DFT results

CdCs6In6Sn6 in R-3
functional: DFT-r2SCAN
calculated electronic band gap: 0.90 eV